Simulation summary

- SnCuO$_{2}$ [C2/m], -3% equibiaxial strain in (010): r²SCAN+D3(BJ) lattice parameter a 10.44 Å, b lattice parameter 5.159 Å, lattice constant c 5.442 Å, crystallographic density D$_{x}$ 5.690 g/cc, average nearest-neighbour interatomic distance 1.993 Å, shortest O–neighbor distance in the first coordination shell 1.925 Å
- Si$_{4}$H$_{8}$N$_{2}$S$_{2}$ [C2/c], -3% equibiaxial strain in (100): r²SCAN+rVV10 lattice parameter a 15.07 Å, b lattice parameter 4.615 Å, lattice constant c 12.33 Å, crystallographic density D$_{x}$ 1.671 g/cc, average nearest-neighbour interatomic distance 1.561 Å, shortest N–neighbor distance in the first coordination shell 1.469 Å